First-principles data

amorphous ternary oxide containing indium and gallium in a mole ratio of 1 to 5, Ga atom (bonded to 5 O; to 6 O without the defect; 2.20 Å from the defect) at an O vacancy holding two H (charge +2; as one H on metal and a hydroxyl; the missing O was bonded to 3 Ga; nearest metals Ga at 1.9 Å, Ga at 2.2 Å, Ga at 2.3 Å, In at 3.5 Å and Ga at 3.7 Å) by HSE06 on r2SCAN geometries (remark: such values missed their lab check; a learned potential made the glass) -> ⁷¹Ga quadrupole coupling constant (C_Q) 7.8 MHz
Ga2O3 in the amorphous phase, Ga atom (bonded to 4 O; 3.84 Å from the defect) at an O vacancy holding one H (charge -1; as H on metal; the missing O was bonded to 3 Ga; nearest metals Ga at 1.7 Å, Ga at 1.9 Å, Ga at 2.1 Å, Ga at 3.1 Å and Ga at 3.3 Å) by LAK on r2SCAN geometries (remark: such values missed their lab check; a learned potential made the glass; metals trap two of the electrons; includes a lasting rearrangement of the glass) -> ⁷¹Ga quadrupole coupling constant (C_Q) 22.9 MHz
amorphous ternary oxide containing gallium and zinc in a mole ratio of 2 to 1, Ga atom (bonded to 4 O and 1 H; to 4 O without the defect; 2.17 Å from the defect) at an O vacancy with one H 3.4 Å away (charge +1; as H on metal; the missing O was bonded to 2 Ga and 1 Zn; the metals nearest to the vacant site are Ga at 1.7 Å, Ga at 2.0 Å, Zn at 2.1 Å, Ga at 3.3 Å and Zn at 3.4 Å) by LAK on r2SCAN geometries (remark: such values missed their lab check; a learned potential made the glass) -> ⁷¹Ga quadrupole coupling constant (C_Q) 22.6 MHz
amorphous ternary oxide containing gallium and zinc in a mole ratio of 5 to 1, Ga atom (bonded to 4 O; 3.82 Å from the defect) at interstitial H (charge -1; as H on metal; nearest metals Ga at 1.6 Å, Ga at 2.7 Å, Ga at 3.2 Å, Ga at 3.2 Å and Zn at 3.4 Å) by HSE06 on r2SCAN geometries (remark: such values missed their lab check; a learned potential made the glass; usually not the lowest form at this charge; includes a lasting rearrangement of the glass) -> ⁷¹Ga quadrupole coupling constant (C_Q) 26.0 MHz